Computed values

With DFT-r2SCAN, we obtain for YRu2O6 (P-31m) a highest magnetic moment on any atom of 1.34 Bohr magnetons, a magnetisation μ_0M of 0.00 T and a FM stabilisation energy against the most favourable competing order of -13 meV per magnetic atom.